Computed values

We ran r²SCAN+rVV10 on K<sub>6</sub>Si<sub>2</sub>O<sub>7</sub> in P2<sub>1</sub>/c and found that its total magnetic moment per atom is 0.0 μ_B/atom. When KLaP<sub>2</sub>S<sub>6</sub> in P2<sub>1</sub>/c is calculated with r²SCAN+rVV10, the total magnetic moment per atom is 0.0 μ_B/atom. We ran r2SCAN on the Ce-Al compound CeAl<sub>4</sub> in I4/mmm (remark: the magnetic order is undecided) and found that its total magnetic moment per atom is 0.2 μ_B/atom. When Mo5As4 in I4/m is calculated with r2SCAN, the total magnetic moment per atom is 0.0 μ_B/atom. When the zinc cobalt oxide Zn<sub>2</sub>Co<sub>3</sub>O<sub>8</sub> in P4<sub>3</sub>32 is calculated with r2SCAN, the total magnetic moment per atom is 0.0 μ_B/atom. When the Y-Th compound YTh<sub>4</sub> in Immm is calculated with r2SCAN, the total magnetic moment per atom is 0.0 μ_B/atom. When the lutetium rhodium germanide Lu<sub>2</sub>Rh<sub>3</sub>Ge in R-3m is calculated with r2SCAN, the total magnetic moment per atom is 0.0 μ_B/atom. When high-temperature V<sub>3</sub>O<sub>5</sub> is calculated with r2SCAN, the total magnetic moment per atom is 0.6 μ_B/atom. When Cu2PtGa in P4/mmm is calculated with r2SCAN, the total magnetic moment per atom is 0.0 μ_B/atom. We ran r²SCAN+rVV10 on Al2Se2S in Cc and found that its total magnetic moment per atom is 0.0 μ_B/atom. We ran HSE06 on the strontium scandium oxide Sr<sub>2</sub>Sc<sub>2</sub>O<sub>5</sub> in Cmce and found that its total magnetic moment per atom is 0.0 μ_B/atom. When the nickel silicide Ni<sub>2</sub>Si in P-62m is calculated with r2SCAN, the total magnetic moment per atom is 0.0 μ_B/atom. We ran r²SCAN+U on the scandium vanadium oxide Sc<sub>2</sub>V<sub>3</sub>O<sub>8</sub> in P-1 and found that its total magnetic moment per atom is 0.0 μ_B/atom. We ran PBEsol on the Zr-Ni-In compound ZrNi<sub>4</sub>In in F-43m and found that its total magnetic moment per atom is 0.0 μ_B/atom. We ran HSE06+D3 on the copper indium aluminum selenide Cu<sub>2</sub>InAlSe<sub>4</sub> in I-4 and found that its total magnetic moment per atom is 0.0 μ_B/atom. When HgSn<sub>3</sub>SbAs in P2<sub>1</sub>/m is calculated with r²SCAN+rVV10, the total magnetic moment per atom is 0.0 μ_B/atom. We ran r2SCAN on γ-Ni<sub>2</sub>SiO<sub>4</sub> and found that its total magnetic moment per atom is 0.0 μ_B/atom. When T2-MgAl<sub>2</sub>C<sub>2</sub> in P-3m1 is calculated with HSE06, the total magnetic moment per atom is 0.0 μ_B/atom. When FeSbTe in P2<sub>1</sub>/c is calculated with r²SCAN+rVV10, the total magnetic moment per atom is 0.0 μ_B/atom. When the magnesium vanadium rhodium boride Mg<sub>2</sub>VRh<sub>5</sub>B<sub>2</sub> in P4/mbm is calculated with r²SCAN+rVV10 (remark: the magnetic order is undecided), the total magnetic moment per atom is 0.0 μ_B/atom. We ran r2SCAN on Ba3Sn2P4 in P21/c and found that its total magnetic moment per atom is 0.0 μ_B/atom. We ran r2SCAN on the lanthanum carbide La<sub>4</sub>C in Pm-3m and found that its total magnetic moment per atom is 0.4 μ_B/atom. We ran r2SCAN on the nickel cobalt oxide Ni<sub>3</sub>CoO<sub>6</sub> in R-3 and found that its total magnetic moment per atom is 0.3 μ_B/atom. We ran r2SCAN on the cadmium rhenium oxide CdRe<sub>2</sub>O<sub>8</sub> in P-3m1 and found that its total magnetic moment per atom is 0.0 μ_B/atom. When TiP<sub>2</sub>Se<sub>6</sub> in R3 is calculated with r²SCAN+rVV10, the total magnetic moment per atom is 0.0 μ_B/atom. We ran HSE06+D3 on Cd4TeS3 in R3m and found that its total magnetic moment per atom is 0.0 μ_B/atom. When the Zr-Co compound Zr<sub>6</sub>Co<sub>23</sub> in Fm-3m is calculated with r2SCAN, the total magnetic moment per atom is 1.1 μ_B/atom. We ran HSE06 on Cu2MgSiTe4 in I-42m and found that its total magnetic moment per atom is 0.0 μ_B/atom. We ran r2SCAN on Sc<sub>8</sub>Sb<sub>4</sub>Se<sub>3</sub> in C2/m and found that its total magnetic moment per atom is 0.0 μ_B/atom. When the barium tin oxide BaSn<sub>3</sub>O<sub>4</sub> in P-62c is calculated with r²SCAN+rVV10, the total magnetic moment per atom is 0.0 μ_B/atom. When the chromium titanium telluride CrTiTe<sub>4</sub> in C2/m is calculated with r²SCAN+rVV10 (remark: the magnetic order is undecided), the total magnetic moment per atom is 0.4 μ_B/atom. We ran r2SCAN on the yttrium bismuth tungsten oxide Y<sub>16</sub>Bi<sub>15</sub>WO<sub>48</sub> in R3 (remark: the magnetic order is undecided) and found that its total magnetic moment per atom is 0.0 μ_B/atom.